{"compound": "C2 O1 Zr3", "space_group": "C2/m", "method": "DFT (r2SCAN)", "bulk elastic modulus [GPa]": 220}
{"compound": "Al11 Ca1 Rh1", "space_group": "C2/m", "method": "DFT (r2SCAN)", "bulk elastic modulus [GPa]": 91}
{"compound": "Br6 Nb1 Rb2", "space_group": "I4/mmm", "method": "r2SCAN+rVV10", "splitting between the top valence band and the next same-spin band [eV]": 1.48}
{"compound": "Ba1 Ga1 In1 Pd1", "space_group": "R3m", "method": "DFT (r2SCAN)", "plasma energy [eV]": 4.36, "root-mean-square Fermi velocity [×10⁵ m/s]": 5.02, "ρλ [×10⁻¹⁶ Ω m²]": 15.5, "lowest free-carrier plasma energy [eV]": 3.10, "Drude plasma energy (maximum over directions) [eV]": 4.87, "ρ_0λ along the best axis [×10⁻¹⁶ Ω m²]": 13.9}